Calculated properties

ZrNb$_5$N$_6$ (zirconium niobium nitride) (R32), neutral interstitial oxygen atom (O$_{\mathrm{i}}$), 48-atom supercell by mBEEF => mean density of states in a window of roughly ±0.4 eV centred on E$_F$ 0.283 states/eV per atom
ZrIr4Sn6, (001) film, about 10 Å thick (on the ordered crystal's own axes), with Si for the outermost Sn by r2SCAN meta-GGA => work function Φ 5.01 eV